DFT results

* Sc$_2$NbSbO$_8$ [Cmmm]: SevenNet-0 (machine-learned potential) softest optical mode frequency at q = 0 (negative if unstable) 76.59 cm-1
* TiTa$_2$SiC$_4$ [R3m]: SevenNet-l3i5 (machine-learned potential) softest optical mode frequency at q = 0 (negative if unstable) 76.35 cm-1
* Cu$_8$Ti$_3$ [C2/m]: SevenNet-0 (machine-learned potential) softest optical mode frequency at q = 0 (negative if unstable) 46.25 cm-1
* Be2SnGeBi4 [I-4]: MACE-MPA-0 (machine-learned potential) softest optical mode frequency at q = 0 (negative if unstable) 37.11 cm-1
* CrPt$_6$Cu [Fm-3m]: PET-OMat-S (machine-learned potential) softest optical mode frequency at q = 0 (negative if unstable) 64.49 cm-1
* C$_6$H$_{22}$Br$_4$N$_2$Sn [P-1], at 3 GPa: rVV10 softest optical mode frequency at q = 0 (negative if unstable) 42.58 cm-1
* NaScSn$_2$O$_6$ [P4/mmm]: SevenNet-l3i5+D3(BJ) (machine-learned potential) softest optical mode frequency at q = 0 (negative if unstable) -262.9 cm-1
* Au$_8$Sn$_3$ [C2/m]: SevenNet-0 (machine-learned potential) (remark: doubtful: it relaxed to a cell whose proportions differ from the given one's by over 8%) softest optical mode frequency at q = 0 (negative if unstable) 13.15 cm-1
* V3Si5Ge [C2]: GGA-PBEsol softest optical mode frequency at q = 0 (negative if unstable) 144.7 cm-1
* Nb$_4$Co$_3$PtSi$_8$ [I-42m]: PET-OMat-S (machine-learned potential) softest optical mode frequency at q = 0 (negative if unstable) 91.98 cm-1
* CoNi3Al4 [P4/mmm]: PET-OMat-S (machine-learned potential) softest optical mode frequency at q = 0 (negative if unstable) 133.8 cm-1
* Ti$_5$IrGa$_2$ [I4/mmm]: GGA-PBEsol softest optical mode frequency at q = 0 (negative if unstable) 116.3 cm-1
* NaBa2O6Cl [Fm-3m]: MACE-MPA-0 (machine-learned potential) softest optical mode frequency at q = 0 (negative if unstable) -333.5 cm-1
* Mg$_2$MnSe$_3$ [Imm2]: PET-OMat-S (machine-learned potential) softest optical mode frequency at q = 0 (negative if unstable) 58.83 cm-1
* LuGa$_2$ [P6/mmm]: GGA-PBEsol softest optical mode frequency at q = 0 (negative if unstable) 54.52 cm-1
* dimanganese nitride (Mn$_2$N) [P4$_2$/mnm]: PET-OMat-S (machine-learned potential) softest optical mode frequency at q = 0 (negative if unstable) -223.2 cm-1
* ReIr8 [I4/mmm]: PET-OMat-S (machine-learned potential) softest optical mode frequency at q = 0 (negative if unstable) 102.7 cm-1
* Pb$_4$CdSeTe$_4$ [I4/mmm]: SevenNet-l3i5 (machine-learned potential) softest optical mode frequency at q = 0 (negative if unstable) -77.40 cm-1
* ZrHf$_3$Si$_3$Ge [Pm]: PET-OMat-S (machine-learned potential) softest optical mode frequency at q = 0 (negative if unstable) 104.1 cm-1
* CaAuIn3 [I4mm]: HSE06 softest optical mode frequency at q = 0 (negative if unstable) 51.98 cm-1
* Rh$_7$Si [Fm-3m]: GGA-PBEsol softest optical mode frequency at q = 0 (negative if unstable) 41.06 cm-1
* FeNi$_5$Pd [Imm2]: EAM (force field) softest optical mode frequency at q = 0 (negative if unstable) 67.61 cm-1
* La$_3$CuPbS$_7$ [P6$_3$]: SevenNet-0 (machine-learned potential) softest optical mode frequency at q = 0 (negative if unstable) 37.13 cm-1
* Ga$_6$S$_2$OSe$_6$ [Imm2]: SevenNet-0 (machine-learned potential) softest optical mode frequency at q = 0 (negative if unstable) 59.03 cm-1
* IrCu6 [R-3m]: SevenNet-l3i5 (machine-learned potential) softest optical mode frequency at q = 0 (negative if unstable) 36.97 cm-1
* CaPbY$_4$O$_8$ [F-43m]: GGA-PBEsol softest optical mode frequency at q = 0 (negative if unstable) 91.69 cm-1, mean high-frequency relative permittivity 4.263, mean long-wavelength refractive index 2.065, optical birefringence (extraordinary minus ordinary) 0.000
* NaScTe2 [R-3m]: r²SCAN softest optical mode frequency at q = 0 (negative if unstable) 92.38 cm-1
* Mg$_{14}$Si$_5$O$_{24}$ [Pbam]: GGA-PBEsol softest optical mode frequency at q = 0 (negative if unstable) 110.7 cm-1
* Mg$_2$Y$_6$N [Fm-3m]: GGA-PBEsol softest optical mode frequency at q = 0 (negative if unstable) -28.34 cm-1
* C$_{26}$H$_8$Cl$_2$F$_{14}$N$_2$O$_4$ [P-1]: HSE06+D3(BJ) softest optical mode frequency at q = 0 (negative if unstable) 30.36 cm-1
* CaFeSi2 [Cmcm]: PET-OMat-S (machine-learned potential) softest optical mode frequency at q = 0 (negative if unstable) -174.9 cm-1
* Sr$_2$CPNIBr [Pm]: MACE-MPA-0 (machine-learned potential) softest optical mode frequency at q = 0 (negative if unstable) 36.76 cm-1